Computed values

crystal, space group, functional, result, lab value
F₅Fr₄K, "I4/m, #87", r2SCAN shifted to the HSE06 gap, long-wavelength index of refraction 1.56; electronic part of the relative permittivity (εel) 2.45; real refractive index (589 nm) 1.58; optical birefringence (λ → ∞) 0.000; birefringence (λ = 589 nm) 0.000; Abbe number 70, -
C₁₂H₂₅NO₁₃, "P1, #1", r2SCAN+rVV10 shifted to the HSE06 gap, long-wavelength index of refraction 1.58; electronic part of the relative permittivity (εel) 2.49; real refractive index (589 nm) 1.59; optical birefringence (λ → ∞) 0.042; birefringence (λ = 589 nm) 0.044; Abbe number 74, -
KO₈P₂W, "P2₁/c, #14", r2SCAN+U shifted to the HSE06 gap, long-wavelength index of refraction 1.71; electronic part of the relative permittivity (εel) 2.92; real refractive index (589 nm) 1.74; optical birefringence (λ → ∞) 0.100; birefringence (λ = 589 nm) 0.109; Abbe number 35, -
BrCl₃CuGa, "P1, #1", r2SCAN+rVV10 shifted to the HSE06 gap, long-wavelength index of refraction 1.84; electronic part of the relative permittivity (εel) 3.38; real refractive index (589 nm) 1.88; optical birefringence (λ → ∞) 0.047; birefringence (λ = 589 nm) 0.054; Abbe number 30, -
H₆K₄Ra, "Cmcm, #63", r2SCAN shifted to the HSE06 gap, long-wavelength index of refraction 1.66; electronic part of the relative permittivity (εel) 2.77; real refractive index (589 nm) 1.72; optical birefringence (λ → ∞) 0.032; birefringence (λ = 589 nm) 0.038; Abbe number 17, -
CeCrZrO6, P42nm, r2SCAN+U shifted to the HSE06 gap, long-wavelength index of refraction 2.42; electronic part of the relative permittivity (εel) 5.86; real refractive index (589 nm) 3.00; optical birefringence (λ → ∞) 0.100; birefringence (λ = 589 nm) 0.545; threshold energy for direct absorption of 1 per micrometer 1.99 eV, -
stannous hydrogen phosphate, "P2₁/c, #14", r2SCAN+rVV10 shifted to the HSE06 gap, long-wavelength index of refraction 1.84; electronic part of the relative permittivity (εel) 3.39; real refractive index (589 nm) 1.88; optical birefringence (λ → ∞) 0.039; birefringence (λ = 589 nm) 0.042; Abbe number 32, -
BiO₆Ra₂Sc, "Fm-3m, #225", r2SCAN shifted to the HSE06 gap, long-wavelength index of refraction 2.11; electronic part of the relative permittivity (εel) 4.44; real refractive index (589 nm) 2.18; Abbe number 20; threshold energy for direct absorption of 1 per micrometer 3.42 eV; theoretical blueshift of the absorption onset from the bandgap 0.27 eV, -
RaNH, I4mm, r2SCAN shifted to the HSE06 gap, long-wavelength index of refraction 2.11; electronic part of the relative permittivity (εel) 4.46; real refractive index (589 nm) 2.24; optical birefringence (λ → ∞) 0.078; birefringence (λ = 589 nm) 0.170; threshold energy for direct absorption of 1 per micrometer 2.44 eV, -
Cs₃PmPr₂S₆, "C2/m, #12", r2SCAN+rVV10 shifted to the HSE06 gap, long-wavelength index of refraction 2.18; electronic part of the relative permittivity (εel) 4.74; real refractive index (589 nm) 2.29; optical birefringence (λ → ∞) 0.078; birefringence (λ = 589 nm) 0.100; Abbe number 13, -
La2FePtO6, P-1, r2SCAN+U shifted to the HSE06 gap, long-wavelength index of refraction 2.45; electronic part of the relative permittivity (εel) 6.02; real refractive index (589 nm) 2.72; optical birefringence (λ → ∞) 0.089; birefringence (λ = 589 nm) 0.230; threshold energy for direct absorption of 1 per micrometer 2.25 eV, -
Er₃Na₃S₈Zr, "R-3m, #166", r2SCAN shifted to the HSE06 gap, long-wavelength index of refraction 2.29; electronic part of the relative permittivity (εel) 5.23; real refractive index (589 nm) 2.43; optical birefringence (λ → ∞) 0.173; birefringence (λ = 589 nm) 0.228; threshold energy for direct absorption of 1 per micrometer 2.92 eV, -
Bi₂OSe₂, "Ibam, #72", r2SCAN shifted to the HSE06 gap + SOC, long-wavelength index of refraction 3.89; electronic part of the relative permittivity (εel) 15.1; real refractive index (589 nm) 4.86; optical birefringence (λ → ∞) 0.727; birefringence (λ = 589 nm) 1.324; threshold energy for direct absorption of 1 per micrometer 1.29 eV, -
Ca₁₁Fe₂N₁₀, "Cm, #8", r2SCAN shifted to the HSE06 gap, long-wavelength index of refraction 2.34; electronic part of the relative permittivity (εel) 5.45; real refractive index (589 nm) 2.69; optical birefringence (λ → ∞) 0.203; birefringence (λ = 589 nm) 0.354; threshold energy for direct absorption of 1 per micrometer 2.09 eV, -
InLiSi, "F-43m, #216", r2SCAN shifted to the HSE06 gap, long-wavelength index of refraction 4.07; electronic part of the relative permittivity (εel) 16.6; real refractive index (589 nm) 5.25; threshold energy for direct absorption of 1 per micrometer 1.27 eV; theoretical blueshift of the absorption onset from the bandgap 0.74 eV; threshold energy for direct absorption of 10 per micrometer 1.60 eV, -
FrPt₂Se₃, "R-3m, #166", r2SCAN+rVV10 shifted to the HSE06 gap, long-wavelength index of refraction 2.90; electronic part of the relative permittivity (εel) 8.42; real refractive index (589 nm) 3.86; optical birefringence (λ → ∞) 0.602; birefringence (λ = 589 nm) 1.569; threshold energy for direct absorption of 1 per micrometer 1.87 eV, -
dilead silicate, "P-1, #2", r2SCAN shifted to the HSE06 gap, long-wavelength index of refraction 2.09; electronic part of the relative permittivity (εel) 4.36; real refractive index (589 nm) 2.16; optical birefringence (λ → ∞) 0.036; birefringence (λ = 589 nm) 0.039; Abbe number 21, "Pb2SiO4 (phase not stated): refractive index 2.07 (at 589 nm, approximate)"
RbK2PbCl5, Immm, r2SCAN shifted to the HSE06 gap + SOC, long-wavelength index of refraction 1.72; electronic part of the relative permittivity (εel) 2.96; real refractive index (589 nm) 1.78; optical birefringence (λ → ∞) 0.097; birefringence (λ = 589 nm) 0.151; Abbe number 13, -
AgBaLaTe₃, "Cmcm, #63", r2SCAN+rVV10 shifted to the HSE06 gap, long-wavelength index of refraction 2.78; electronic part of the relative permittivity (εel) 7.70; real refractive index (589 nm) 3.19; optical birefringence (λ → ∞) 0.048; birefringence (λ = 589 nm) 0.043; threshold energy for direct absorption of 1 per micrometer 2.09 eV, -
Cu₂S₂SiTe₂Zn, "C2, #5", r2SCAN shifted to the HSE06 gap, long-wavelength index of refraction 2.83; electronic part of the relative permittivity (εel) 8.00; real refractive index (589 nm) 3.22; optical birefringence (λ → ∞) 0.124; birefringence (λ = 589 nm) 0.239; threshold energy for direct absorption of 1 per micrometer 1.88 eV, -
Ba₂S₆TaY, "R-3m, #166", r2SCAN+rVV10 shifted to the HSE06 gap, long-wavelength index of refraction 2.76; electronic part of the relative permittivity (εel) 7.61; real refractive index (589 nm) 3.57; optical birefringence (λ → ∞) 0.010; birefringence (λ = 589 nm) 0.128; threshold energy for direct absorption of 1 per micrometer 1.44 eV, -
La3BiS6, Cmc21, r2SCAN+rVV10 shifted to the HSE06 gap, long-wavelength index of refraction 2.61; electronic part of the relative permittivity (εel) 6.81; real refractive index (589 nm) 2.86; optical birefringence (λ → ∞) 0.192; birefringence (λ = 589 nm) 0.280; threshold energy for direct absorption of 1 per micrometer 2.59 eV, -
Br₃Ca₂O₂, "C2/m, #12", r2SCAN+rVV10 shifted to the HSE06 gap, long-wavelength index of refraction 1.79; electronic part of the relative permittivity (εel) 3.20; real refractive index (589 nm) 1.83; optical birefringence (λ → ∞) 0.087; birefringence (λ = 589 nm) 0.103; Abbe number 24, -
CrF₄Tl, "C2/c, #15", r2SCAN+U shifted to the HSE06 gap, long-wavelength index of refraction 1.75; electronic part of the relative permittivity (εel) 3.07; real refractive index (589 nm) 1.78; optical birefringence (λ → ∞) 0.014; birefringence (λ = 589 nm) 0.018; Abbe number 38, -